| Formula | Space group | System | Theory | Shortest N-Ag distance [Å] | Distance of N from the nearest ideal Ag site [Å] |
|---|---|---|---|---|---|
| cubic elemental silver (Ag) | Fm-3m | N_i center, most stable site, N next to 6 Ag | DFT-r2SCAN | 2.20 | 2.05 |